DFT results

Crystal	Symmetry	Case	Theory	Work function [eV]
(110)-oriented ordered Ta0.5Nb0.5C surface	P4/mmm	6.7 Å thick film	PBEsol	3.6